DFT results

formula  space group  method  result
In1 Sb3 Sn1 Zn1  P3m1, #156  r2SCAN  density 5.58 g/cm³; energy above competing phases 60 meV/atom; cohesive energy 2.56 eV/atom; states at Fermi level 0.11 per eV per atom
Ag2 Ge1 Mg1 S4  Pmn2₁, #31  r2SCAN  shear modulus 16 GPa; Young's modulus 45 GPa
C1 Re2 Ta1  I4/mmm, #139  r2SCAN  formation energy -0.25 eV per atom
Sn5Te4  R-3m  r²SCAN+rVV10  volume 34.5 Å³ per atom